DFT results

rhombohedral TiMg2GeO6 [R3, No. 146] (keeping the Mg2SnGeO6 lattice) was studied in DFT-PBE (remark: doubtful), where its hole mass (harmonic mean over directions) equals 1.725 m_e.
rhombohedral PtLi8O6 [R-3, No. 148] (at p = 2.5 GPa) was studied in DFT-r2SCAN, where its hole mass (harmonic mean over directions) equals 2.501 m_e.
Within DFT-PBE, wurtzite MgO [P63mc, No. 186] is found to have a hole mass (harmonic mean over directions) of 0.942 m_e.
monoclinic Sn2O3 [P21/c, No. 14] was studied in LAK, where its hole mass (harmonic mean over directions) equals 1.415 m_e.
orthorhombic TaCuS3 [Pnma, No. 62] (+2% (001) biaxial strain) was studied in DFT-PBEsol, where its hole mass (harmonic mean over directions) equals 1.282 m_e and its energy relative to the unstrained cell equals 5.304 meV/atom.
monoclinic CrNaO2 [C2/m, No. 12] (+3% uniaxial deformation along [001]) was studied in DFT-r2SCAN, where its hole mass (harmonic mean over directions) equals 2.544 m_e and its largest spin moment on one atom equals 2.816 μB.
Within DFT-r2SCAN, Ti2Si3C5 [R3m] (+1.6% uniaxial strain along [1-100], other dimensions held) is found to have a hole mass (harmonic mean over directions) of 0.726 m_e, an energy relative to the unstrained cell of 3.347 meV/atom and a uniaxial stress, positive in tension of 5.967 GPa.
Within GLLB-SC, trigonal ZrTiS4 [P3m1, No. 156] (+1.5% uniaxial deformation along [11-20], cell otherwise fixed) is found to have a hole mass (harmonic mean over directions) of 0.700 m_e.